According to LAK on r2SCAN geometries, an In atom (bonded to 5 O; 3.49 Å from the defect) at an O vacancy with one H 2.8 Å away (charge -1; as H on metal; the missing O was bonded to 2 In and 1 Zn; the metals nearest to the vacant site are In at 1.8 Å, Zn at 1.9 Å, In at 2.5 Å, Zn at 2.7 Å and In at 3.6 Å) in amorphous In-Zn-O with In:Zn = 5:1 (remark: such values missed their lab check, which had only other elements; a learned potential made the glass; it may ionize in a larger cell; metals trap two of the electrons, and in HSE06 such forms are almost never as stable as charge +1) has a nuclear quadrupole interaction constant C_Q(¹¹⁵In) of -128 MHz.

According to LAK on r2SCAN geometries, an In atom (neighbours O at 2.08, 2.09, 2.17, 2.20, 2.25 and 2.42 Å; nearest metal In at 3.07 Å; 2.6 Å from the defect) at interstitial H (charge +1; as a hydroxyl; nearest metals In at 2.5 Å, In at 2.6 Å, In at 2.7 Å, In at 2.8 Å and In at 2.9 Å) in In₂O₃ in the amorphous phase (remark: such values missed their lab check, which had only other elements; a learned potential made the glass) has a nuclear quadrupole interaction constant C_Q(¹¹⁵In) of 268 MHz and a quadrupole asymmetry parameter η of 0.82.

According to r²SCAN, an In atom (neighbours O at 2.04, 2.05, 2.09, 2.17 and 2.24 Å; nearest metal Ga at 3.06 Å; 2.64 Å from the defect) at interstitial H (charge +1; as a hydroxyl; nearest metals Ga at 2.4 Å, Zn at 2.5 Å, In at 2.6 Å, In at 3.1 Å and Zn at 3.1 Å) in InGaZnO₄ quenched into the amorphous state at 3 K ps⁻¹ (remark: such values missed their lab check, which had only other elements; a learned potential made the glass) has a nuclear quadrupole interaction constant C_Q(¹¹⁵In) of 265 MHz and a quadrupole asymmetry parameter η of 0.26.

At the r²SCAN level, an In atom (with a share of the trapped electrons; neighbours O at 2.15, 2.21, 2.27, 2.36 and 2.36 Å; nearest metal In at 2.74 Å; 2.72 Å from the defect) at interstitial H (charge -1; as a hydroxyl; nearest metals Ga at 2.4 Å, In at 2.6 Å, In at 2.7 Å, In at 2.7 Å and In at 3.2 Å) in amorphous In-Ga-Zn oxide (In:Ga:Zn = 10:1:1) (remark: such values missed their lab check, which had only other elements; a learned potential made the glass; metals trap two of the electrons, and in HSE06 such forms are almost never as stable as charge +1; includes a lasting rearrangement of the glass) shows a nuclear quadrupole interaction constant C_Q(¹¹⁵In) of 181 MHz and a quadrupole asymmetry parameter η of 0.46.

At the LAK on r2SCAN geometries level, an In atom (with a share of the trapped electrons; neighbours O at 2.08, 2.10, 2.12 and 2.22 Å; nearest metal In at 2.99 Å; 1.99 Å from the defect) at an O vacancy with one H 2.5 Å away (charge -1; as H on metal; the missing O was bonded to 4 In; the metals nearest to the vacant site are In at 1.9 Å, In at 2.0 Å, In at 2.0 Å, In at 2.4 Å and In at 3.7 Å) in amorphous 4:1:1 indium-gallium-zinc oxide (remark: such values missed their lab check, which had only other elements; a learned potential made the glass; the structure isn't a minimum in HSE06; it may ionize in a larger cell; metals trap two of the electrons, and in HSE06 such forms are almost never as stable as charge +1; includes a lasting rearrangement of the glass) shows a nuclear quadrupole interaction constant C_Q(¹¹⁵In) of 168 MHz and a quadrupole asymmetry parameter η of 0.79.

At the HSE06 on r2SCAN geometries level, an In atom (bonded to 5 O; 2.99 Å from the defect) at interstitial H (charge +1; as a hydroxyl; nearest metals Ga at 2.4 Å, Ga at 2.4 Å, Ga at 2.4 Å, In at 2.8 Å and In at 2.9 Å) in amorphous In-Ga oxide (In:Ga = 2:1) (remark: such values missed their lab check, which had only other elements; a learned potential made the glass) shows a nuclear quadrupole interaction constant C_Q(¹¹⁵In) of 347 MHz.

At the LAK on r2SCAN geometries level, an In atom (bonded to 5 O; 2.65 Å from the defect) at interstitial H (charge -1; as a hydroxyl; nearest metals Ga at 2.3 Å, In at 2.5 Å, Ga at 2.5 Å, In at 2.6 Å and In at 2.9 Å) in amorphous 3:2:1 indium-gallium-zinc oxide (remark: such values missed their lab check, which had only other elements; a learned potential made the glass; metals trap two of the electrons, and in HSE06 such forms are almost never as stable as charge +1; includes a lasting rearrangement of the glass) shows a nuclear quadrupole interaction constant C_Q(¹¹⁵In) of 159 MHz.

According to LAK on r2SCAN geometries, an In atom (bonded to 5 O; 2.76 Å from the defect) at an O vacancy holding two H (charge +2; as one H on metal and a hydroxyl; the missing O was bonded to 3 In and 1 Zn; nearest metals Zn at 1.8 Å, In at 2.2 Å, In at 2.3 Å, In at 2.8 Å and In at 3.0 Å) in amorphous In-Zn-O with In:Zn = 1:1 (remark: such values missed their lab check, which had only other elements; a learned potential made the glass) has a nuclear quadrupole interaction constant C_Q(¹¹⁵In) of 207 MHz.

According to r²SCAN, an In atom (bonded to 5 O at 2.08 to 2.16 Å) in amorphous In-Ga-Zn oxide (In:Ga:Zn = 2:3:1) (defect-free, quenched sample 8) (remark: such values missed their lab check, which had only other elements; a learned potential made the glass) has a nuclear quadrupole interaction constant C_Q(¹¹⁵In) of 293 MHz and a quadrupole asymmetry parameter η of 0.51.

At the r²SCAN level, an In atom (bonded to 4 O and 1 H; to 4 O without the defect; 2.15 Å from the defect) at an O vacancy with one H 2.2 Å away (charge -1; as H on metal; the missing O was bonded to 2 Ga and 1 Zn; the metals nearest to the vacant site are Ga at 1.6 Å, Zn at 1.7 Å, Ga at 2.7 Å, Zn at 3.1 Å and Zn at 3.2 Å) in amorphous 1:1:2 indium-gallium-zinc oxide (remark: such values missed their lab check, which had only other elements; a learned potential made the glass; metals trap two of the electrons, and in HSE06 such forms are almost never as stable as charge +1; includes a lasting rearrangement of the glass; the sign means little, as η is near 1) shows a nuclear quadrupole interaction constant C_Q(¹¹⁵In) of -211 MHz and a quadrupole asymmetry parameter η of 0.96.

According to r²SCAN, an In atom (bonded to 6 O; 2.61 Å from the defect) at interstitial H (charge +1; as a hydroxyl; nearest metals Ga at 2.4 Å, In at 2.6 Å, In at 2.6 Å, In at 2.7 Å and In at 2.9 Å) in amorphous In-Ga-O with In:Ga = 1:1 (remark: such values missed their lab check, which had only other elements; a learned potential made the glass) has a nuclear quadrupole interaction constant C_Q(¹¹⁵In) of 148 MHz and a quadrupole asymmetry parameter η of 0.51.

At the HSE06 on r2SCAN geometries level, an In atom (bonded to 5 O and 1 H; to 5 O without the defect; 1.97 Å from the defect) at interstitial H (charge -1; as H on metal; nearest metals Zn at 1.8 Å, In at 2.0 Å, Zn at 2.6 Å, Ga at 2.8 Å and Ga at 2.9 Å) in amorphous In-Ga-Zn oxide (In:Ga:Zn = 1:3:2) (remark: such values missed their lab check, which had only other elements; a learned potential made the glass; usually not the lowest form at this charge) shows a nuclear quadrupole interaction constant C_Q(¹¹⁵In) of 183 MHz.

At the r²SCAN level, an In atom (bonded to 5 O at 2.01 to 2.23 Å) in amorphous In-Ga oxide (In:Ga = 1:5) (defect-free, quenched sample 5) (remark: such values missed their lab check, which had only other elements; a learned potential made the glass) shows a nuclear quadrupole interaction constant C_Q(¹¹⁵In) of -271 MHz and a quadrupole asymmetry parameter η of 0.69.

At the r²SCAN level, an In atom (bonded to 6 O; 2.03 Å from the defect) at an O vacancy (charge +2; the missing O was bonded to 2 In and 1 Ga; nearest metals In at 2.0 Å, In at 2.3 Å, Ga at 2.5 Å, In at 3.1 Å and In at 3.4 Å) in amorphous 2:1:1 indium-gallium-zinc oxide (remark: such values missed their lab check, which had only other elements; a learned potential made the glass; includes a lasting rearrangement of the glass) shows a nuclear quadrupole interaction constant C_Q(¹¹⁵In) of 289 MHz and a quadrupole asymmetry parameter η of 0.62.

At the HSE06 on r2SCAN geometries level, an In atom (bonded to 5 O at 2.06 to 2.33 Å) in amorphous 3:1:1 indium-gallium-zinc oxide (defect-free, quenched sample 5) (remark: such values missed their lab check, which had only other elements; a learned potential made the glass) shows a nuclear quadrupole interaction constant C_Q(¹¹⁵In) of -207 MHz.

According to LAK on r2SCAN geometries, an In atom (bonded to 5 O; 3.65 Å from the defect) at an O vacancy holding one H (charge -1; as H on metal; the missing O was bonded to 3 In and 1 Zn; nearest metals In at 1.9 Å, In at 2.1 Å, In at 2.6 Å, Zn at 2.7 Å and In at 2.9 Å) in amorphous In-Zn-O with In:Zn = 2:1 (remark: such values missed their lab check, which had only other elements; a learned potential made the glass; it may ionize in a larger cell; metals trap two of the electrons, and in HSE06 such forms are almost never as stable as charge +1) has a nuclear quadrupole interaction constant C_Q(¹¹⁵In) of 195 MHz.

At the LAK on r2SCAN geometries level, an In atom (bonded to 5 O; to 6 O without the defect; 3.32 Å from the defect) at an O vacancy holding two H (charge 0; as two H on metals; the missing O was bonded to 3 In and 1 Ga; nearest metals In at 2.1 Å, Ga at 2.2 Å, In at 2.3 Å, In at 2.4 Å and In at 3.3 Å) in amorphous In-Ga-O with In:Ga = 3:1 (remark: such values missed their lab check, which had only other elements; a learned potential made the glass; the sign means little, as η is near 1) shows a nuclear quadrupole interaction constant C_Q(¹¹⁵In) of 190 MHz.

According to HSE06 on r2SCAN geometries, an In atom (bonded to 5 O at 2.05 to 2.24 Å) in amorphous 1:3:6 indium-gallium-zinc oxide (defect-free, quenched sample 6) (remark: such values missed their lab check, which had only other elements; a learned potential made the glass) has a nuclear quadrupole interaction constant C_Q(¹¹⁵In) of -160 MHz.

According to LAK on r2SCAN geometries, an In atom (with a share of the trapped electrons; neighbours O at 2.08, 2.14, 2.19, 2.29 and 2.43 Å; nearest metal Ga at 2.85 Å; 2.31 Å from the defect) at an O vacancy (charge 0; the missing O was bonded to 3 In and 1 Ga; nearest metals In at 1.5 Å, Ga at 1.8 Å, In at 2.3 Å, In at 2.4 Å and Zn at 3.0 Å) in amorphous 3:1:2 indium-gallium-zinc oxide (remark: such values missed their lab check, which had only other elements; a learned potential made the glass; it may ionize in a larger cell) has a nuclear quadrupole interaction constant C_Q(¹¹⁵In) of 245 MHz and a quadrupole asymmetry parameter η of 0.44.

According to HSE06 on r2SCAN geometries, an In atom (bonded to 6 O at 2.13 to 2.26 Å) in amorphous In-Zn oxide (In:Zn = 1:3) (defect-free, quenched sample 5) (remark: such values missed their lab check, which had only other elements; a learned potential made the glass) has a nuclear quadrupole interaction constant C_Q(¹¹⁵In) of -162 MHz.

At the r²SCAN level, an In atom (bonded to 5 O; to 6 O without the defect; 2.34 Å from the defect) at an O vacancy (charge 0; the missing O was bonded to 3 In and 1 Zn; nearest metals Zn at 1.9 Å, In at 1.9 Å, In at 2.1 Å, In at 2.3 Å and Ga at 3.3 Å) in amorphous 2:1:3 indium-gallium-zinc oxide (remark: such values missed their lab check, which had only other elements; a learned potential made the glass; the sign means little, as η is near 1) shows a nuclear quadrupole interaction constant C_Q(¹¹⁵In) of -119 MHz and a quadrupole asymmetry parameter η of 0.92.

According to r²SCAN, an In atom (bonded to 6 O at 2.11 to 2.29 Å) in amorphous In-Zn-O with In:Zn = 1:2 (defect-free, quenched sample 6) (remark: such values missed their lab check, which had only other elements; a learned potential made the glass) has a nuclear quadrupole interaction constant C_Q(¹¹⁵In) of -135 MHz and a quadrupole asymmetry parameter η of 0.41.

At the LAK on r2SCAN geometries level, an In atom (bonded to 5 O and 1 H; to 6 O without the defect; 1.93 Å from the defect) at interstitial H (charge -1; as H on metal; nearest metals Ga at 1.7 Å, In at 1.9 Å, Ga at 3.0 Å, Ga at 3.3 Å and In at 3.3 Å) in amorphous In-Ga-O with In:Ga = 1:2 (remark: such values missed their lab check, which had only other elements; a learned potential made the glass; usually not the lowest form at this charge) shows a nuclear quadrupole interaction constant C_Q(¹¹⁵In) of -226 MHz.